r2SCAN+rVV10 run on single N atom on β-phase Si3N4(10-10) with surface densities of 4.5 nm⁻² NH2 and 4.5 nm⁻² NH, θ = 0.76 nm⁻² (remark: not checked against measurements; at best metastable, as a reacted form is lower in r2SCAN+rVV10; a bond of the surface opens) finished: adsorption energy, negative when adsorption is favourable = -1.51 eV, adsorption energy with respect to 1/2 N2(g) = 3.28 eV
DFT-PBEsol run on (101)-oriented alpha-cristobalite SiO2 with 4.9 Q3 Si-OH surface sites per nm², band of the bend of SiH bonded to two N and O (the higher in wavenumber of 2 such; one mode per cell) at the reacting site after the step Hf-O-H* + SiH(NMe2)3 → Hf-O-SiH(NMe2)2* + HNMe2 (earlier: HfCl4 binds at O-H and loses Cl as HCl, then H2O replaces the grafted group's Cl with OH, releasing HCl (three times)), cell area 1.6 nm² (remark: not checked against measurements; the product may have lower forms; rough, from few k-points) finished: IR intensity per cell summed over both in-plane directions = 44 km/mol
HSE06 on r2SCAN geometries run on amorphous phase of InGaZnO4 (3 K/ps quench), O atom (bonded to 1 In and 3 Zn; 2.66 Å from the defect) at interstitial H (charge +1; as a hydroxyl; nearest metals Ga at 2.4 Å, Zn at 2.5 Å, In at 2.6 Å, In at 3.1 Å and Zn at 3.1 Å) (remark: such values missed their lab check; a learned potential made the glass) finished: ¹⁷O quadrupole coupling C_Q (eQV_zz/h) = 3.28 MHz
HSE06 ΔSCF on r2SCAN geometries run on monoclinic hafnium oxide (P21/c, no. 14), nitrogen-lithium pair (N_O–Li_i), charge 0, on the O site with 4 Hf at 2.14 to 2.25 Å, atom: N with 1 Li at 2.09 Å, 4 Hf at 2.14 to 2.22 Å and 3 O at 2.61 to 2.68 Å, part of the defect (remark: such values missed their lab check) finished: ΔEB(N 1s) relative to N_O (q = -1) = 0.39 eV
r2SCAN on PBEsol geometries run on Ta (Im-3m), Mo on Ta's site at the 1/2⟨111⟩ screw dislocation, Burgers vector 1/2⟨111⟩, line along ⟨111⟩, one defect per 8.5 Å of line (remark: this method missed its lab check; only the best place tried, as it's hardly bound or is repelled) finished: segregation energy to the dislocation, sign chosen so that positive means attraction = 0.00 eV
r2SCAN+rVV10 run on monoclinic (P21/c) ZrO2 with Pr on 18.8% of the cation sites and compensating vacancies on 4.69% of the O sites, stress-free, one quasi-random Zr26Pr6O61 cell (remark: not checked against measurements) finished: mean electronic dielectric constant = 4.71
ωB97M-V/SMD//B3LYP-D4 run on the aqueous cleavage of the Si-N bond of Si(NH2)3-NH2 (a cluster model of silicon nitride) by H3PO4, 4 further explicit waters, etchant at 1 mol/L, associative path (remark: this method missed its lab check; the change with temperature is unreliable; ωB97M-V's Si-N barriers are far below those from measured etch rates) finished: overall free-energy barrier ΔG‡ (80 °C, largest climb from the reactants or any earlier minimum) = 49.8 kJ mol⁻¹, log10(k_Eyring/s⁻¹) per bond at 80 °C with 1 mol/L etchant = 5.5, overall free-energy barrier ΔG‡ (160 °C, largest climb from the reactants or any earlier minimum) = 51.1 kJ mol⁻¹, log10(k_Eyring/s⁻¹) per bond at 160 °C with 1 mol/L etchant = 6.8
transition-state theory on r2SCAN+rVV10 run on otherwise H-terminated Si(001)-(2×1), reaction F* + H* → HF(g) (recombinative desorption) at facing atoms of two dimer rows (Si-F and Si-H), 2.36 nm² supercell (remark: this method missed its lab check on barriers) finished: log10 of the barrier-crossing rate constant (k in s⁻¹) at 400 °C = -11.3, log10 of the barrier-crossing rate constant (k in s⁻¹) at 600 °C = -5.6, log10 of the barrier-crossing rate constant (k in s⁻¹) at 800 °C = -2.1, log10 of the barrier-crossing rate constant (k in s⁻¹) at 1000 °C = 0.4
r2SCAN + harmonic transition-state theory run on an N vacancy near the interface of pseudomorphic Al0.25Ga0.75N on GaN(0001), 3.5 Å into the Al0.25Ga0.75N from interface 1, the Ga face, (0001), of GaN against Al0.25Ga0.75N, total charge +1, reaction: the N vacancy + H2 → 2 H on its cations (remark: one path at one site in one model; the H2 is bound to the site; only H's modes are counted; no tunnelling; not checked against measurements) finished: hydrogen/deuterium rate ratio of the back reaction at 125 °C = 1.7, hydrogen/deuterium rate ratio of the back reaction at 400 °C = 1.5
TASK on r2SCAN geometries run on heavily Zn-doped 4H-SiC (P6_3mc) with 2.78% substitution on the C sublattice (1.3×10²¹ cm⁻³), uncharged dopants in a regular array, each on a hexagonal site next to 4 silicon atoms, r2SCAN lattice as before doping, 3m symmetry at the dopant, SOC ignored (remark: not checked against measurements; another form is close in energy, and other methods may prefer it) finished: calculated energy centroid of the third-lowest spin-majority defect band in the gap relative to the valence-band edge = 2.03 eV, calculated bottom of the third-lowest majority-spin impurity band in the gap (above the valence band edge) = 1.64 eV, calculated top of the third-lowest majority-spin impurity band in the gap (above the valence band edge) = 2.34 eV, filling fraction of the third-lowest majority-spin impurity band inside the gap = 30 %, share on Zn of the third-lowest majority-spin impurity band in the gap = 29 %, share on Zn's neighbors of the third-lowest majority-spin impurity band in the gap = 29 %
transition-state theory with Eckart tunneling on r2SCAN-D4//ωB97X-D3(BJ) run on gas-phase protolysis MoCp2Cl2 + HI → MoCpCl2I + CpH (remark: the same calculation in ωB97M-V missed its lab check on rates; needs a change of spin, so may be far slower) finished: log10 of the triplet-channel high-pressure limiting rate coefficient in cm³ molecule⁻¹ s⁻¹ at 100 °C = -29.5, log10 of the triplet-channel high-pressure limiting rate coefficient in cm³ molecule⁻¹ s⁻¹ at 200 °C = -26.1, log10 of the triplet-channel high-pressure limiting rate coefficient in cm³ molecule⁻¹ s⁻¹ at 300 °C = -23.8, log10 of the triplet-channel high-pressure limiting rate coefficient in cm³ molecule⁻¹ s⁻¹ at 400 °C = -22.2
RPBE-D3//r2SCAN+rVV10 run on O3/graphite(0001), undissociated, 0.77 molecules/nm² finished: adsorption energy, negative when adsorption is favourable = -0.37 eV
HSE06 on r2SCAN geometries run on InN (P63mc) with Te on 2.78% of the N sites (8.9×10²⁰ cm⁻³), periodic array of neutral dopants, at the undoped r2SCAN lattice, no spin-orbit coupling (remark: not checked against measurements) finished: height of the Fermi level above the conduction band bottom = 1.573 eV
r2SCAN with HSE06 band edges run on ordered In0.5Al0.5P (P-4m2, no. 115), iron-for-aluminum substitution, Δμi = 0 for all elements, relative to the elemental phases (remark: not checked against measurements) finished: defect formation energy with EF halfway between the VBM and CBM = 1.99 eV, energetically most favorable charge state, Fermi level halfway between VBM and CBM = -1 e
DD-r2SCAN run on 4H-silicon carbide, hydrogen-oxygen pair (H_i–O_i), total magnetic moment 1 μB for q = 0 and 0 μB for q = -1, metastable configuration at q = 0 (remark: one charge is never the lowest (negative U)) finished: ΔQ (0/-1) = 0.80 amu^½ Å, largest atom displacement on changing charge state, 0/-1 = 0.25 Å
HSE06 on r2SCAN geometries run on amorphous Ga-Zn-O with Ga:Zn = 1:1, O atom (bonded to 2 Ga and 2 Zn at 1.84 to 2.22 Å), quenched structure 7, no defects (remark: such values missed their lab check; a learned potential made the glass) finished: ¹⁷O quadrupole coupling C_Q (eQV_zz/h) = -4.24 MHz